First-principles data

formula; symmetry; system; method; remark; result
O₂* → 2 O* on O-precovered Rh(111) (11.9 O/nm²); -; 1.01 nm² cell; harmonic transition-state theory on rev-vdW-DF2; "this method missed its lab check on clean surfaces' barriers; any barrier to entering the layer is left out"; log10 of the reactive uptake coefficient at 300 °C, excluding site blocking by the layer -4.6
Ne + Ba system (two neutral atoms in free space); -; lowest electronic state found, relative to the separate atoms; scalar-relativistic LDA; not checked against measurements; "two-body interaction energy at 0.2 Å separation 9799.2 eV; two-body interaction energy at 0.25 Å separation 6029.6 eV; two-body interaction energy at 0.3 Å separation 3999.7 eV; two-body interaction energy at 0.4 Å separation 1969.1 eV; two-body interaction energy at 0.45 Å separation 1420.7 eV; two-body interaction energy at 0.5 Å separation 1049.5 eV"
monoclinic HfO₂; P2₁/c; oxygen monovacancy complexed with hafnium-site tin, charge +2, on the O site with 3 Hf at 2.04 to 2.14 Å; r²SCAN; -; "net Bader charge of one oxygen atom located 1.8 Å from the centre of the defect -1.34 e; net Bader charge of one oxygen atom located 2.0 Å from the centre of the defect -1.29 e; net Bader charge of one oxygen atom located 2.1 Å from the centre of the defect -1.29 e; net Bader charge of one oxygen atom located 2.5 Å from the centre of the defect -1.34 e; net Bader charge of one oxygen atom located 2.7 Å from the centre of the defect -1.33 e; net Bader charge of one hafnium atom located 2.9 Å from the centre of the defect 2.62 e"
gaseous GaCl2(StBu); -; name: (tert-butanethiolato)dichlorogallium; binary-encounter-Bethe (BEB) theory on Hartree-Fock orbitals with an ωB97M-V threshold; not checked against measurements; "peak electron-impact total ionization cross section (TICS) 22.0 Å²; energy of the electron-impact ionisation cross-section maximum 73 eV"
AlF(a) → Al(a) + F(a) dissociation step on the Ir(111) facet; -; -; RPBE//rev-vdW-DF2; this method puts whole depositions too far uphill; reaction energy at infinite separation of the adsorbed species 2.55 eV
diamond-cubic Ge; Fd-3m; vacancy of Ge next to a vacancy of Ge, at the measured lattice, charge -3, spin 1/2, about C1 symmetry, nucleus: Ge with 3 Ge at 2.48 to 2.50 Å, 3.34 Å from the atom with the most spin; r2SCAN on HSE06 geometries; "probably depends on the cell's size; sensitive to the k-mesh"; spin-up minus spin-down electron count in the atom's Voronoi cell 0.037 electrons
SiCl₄ adsorbed on the fluorinated m-ZrO₂(1̄11) surface with a surface F density of 18.0 nm⁻²; -; coverage 0.75 per nm², intact; HSE06-D3//r2SCAN+rVV10; "not checked against measurements; the surface is metastable, as it has a lower form"; energy of adsorption, negative when adsorption is favorable -0.59 eV
Nb(CO)₃ adsorbed on the (101̄2) facet of NbSi₂ with Si as the terminating layer; -; -; RPBE//rev-vdW-DF2; the same calculation in rev-vdW-DF2 missed its lab check; ΔE_f [Nb(s), CH₄(g), H₂O(g), H₂(g) reference] 4.75 eV
bare anatase TiO₂(001); -; etch step CHF3(g) → CF2 (near the surface, with no covalent bond to it) + F (on 1 Ti) + H (on 1 O) (CHF3 breaking its C-F bond), 1.28 nm² cell; r2SCAN+rVV10; not checked against measurements; "initial-state adsorption energy E_ads (negative values indicate binding) -0.59 eV; reaction energy referenced to the separated reactants -0.10 eV"
Au_5 on bare wz-ZnO(101̄0); -; unreacted with the surface; rev-vdW-DF2; "the same calculation in r2SCAN+rVV10 missed its lab check; a larger cell may hold a lower, longer shape"; energy of the heaped or upright form less the flat-lying form 0.03 eV
aqueous cleavage of the Hf-N bond of Hf(NH2)3-NHHf(NH2)3 (a cluster model of a nitrogen-rich nitride of Hf) by H2O2 (keeping its O-O bond); -; 3 further explicit waters, etchant at 1 mol/L, a path on which the metal first binds the new group; ωB97M-V/SMD//B3LYP-D4; "this method missed its lab check; in ωB97M-V/SMD it lies below a neighboring minimum, so is no barrier from that side; includes the metal's uptake of water; the metal may hold too few waters; forms with a further bridge, which can be much lower, were left out"; G_rel of the 3rd TS (Hf-N bond-breaking step, T = 25 °C, zero at isolated reactants) -438.4 kJ/mol
decomposition of chemisorbed or physisorbed AlClI to surface-bound AlCl and I on Al/Rh-terminated RhAl(110); -; -; rev-vdW-DF2; "this method missed its lab check; a pose with a barely broken bond is lower; DFT didn't follow the whole path"; E_TS − E_IS, with the adsorbed reactant as initial state 0.02 eV
the reaction CH2C(C)CH2* + O* → CH2C(C)CH* + OH* on Ru(0001); -; -; harmonic transition-state theory on RPBE//rev-vdW-DF2; -; "log10 of the forward rate constant in s⁻¹ at 200 °C, per site at unit coverages -3.8; log10 of the forward rate constant in s⁻¹ at 300 °C, per site at unit coverages -0.8; log10 of the forward rate constant in s⁻¹ at 400 °C, per site at unit coverages 1.3; log10 of the backward rate constant in site⁻¹ s⁻¹ at 300 °C and unit coverages 5.9"
amorphous phase of InGaZnO₄ (3 K/ps quench); -; "O atom (bonded to 2 In and 2 Ga; 3.39 Å from the defect) at an O vacancy (charge 0; the missing O was bonded to 1 In, 1 Ga and 2 Zn; nearest metals Ga at 1.5 Å, Zn at 1.5 Å, In at 2.2 Å, Zn at 2.5 Å and Zn at 3.6 Å)"; HSE06 on r2SCAN geometries; "such values missed their lab check; a learned potential made the glass"; NQCC C_Q for ¹⁷O -1.93 MHz
fluorinated α-Al2O3(0001), with 15.3 F per nm²; -; reaction Al(CH3CN)* + CH3CN(g) → Al(CH3CN)2* at a top Al atom (originally bonded to 3 O and 3 F), 1.37 nm² cell; RPBE//r2SCAN+rVV10; "not checked against measurements; a state may be metastable"; reaction energy ΔE for taking up the ligand -0.12 eV
surface decomposition of CH₃Cl* to CH₃* + Cl* on the Si termination of CoSi₂(111); -; -; RPBE//rev-vdW-DF2; -; E_TS − E(gas-phase reactant) 1.35 eV